Formula & Symmetry & System & Functional & Surface energy of the lowest termination of (001) [J/m²] \\
\hline
AgCd$_2$AlSe$_4$ & I$\bar{4}$2m & face: (0 0 1) & r2SCAN+rVV10 & 0.53 \\
Sr$_3$Sc$_2$O$_6$ & I4/mmm & - & r2SCAN & 0.785 \\